crystal; space group; theory; conduction-band effective mass [m0]
In6AlP7; R3m; revPBE+D3(BJ); 0.08
GeSi3O8; C2; optB88-vdW; 0.69